Crystal & Case & Method & Remark & Transition level above valence band of monolayer WSe2 (+1/0) [eV] \\
\hline
a Se vacancy with added F near the interface of amorphous HfO2 on monolayer WSe2 & 1.6 Å into the monolayer WSe2 from interface 1 & HSE06+D3(BJ) & one site in one model; a metastable level; this method missed its lab check & 0.80 \\